Simulation summary

compound, space group, functional, remark, alloy formation enthalpy from the Pca21 parent compounds GeO and SnO [meV per atom]
Sn3GeO4, P1, SevenNet-0 (machine-learned potential), doubtful: it includes the strain energy of another functional's geometry, -7.919
SnGeO2, Pc, HSE06, doubtful: it includes the strain energy of another functional's geometry, -11.67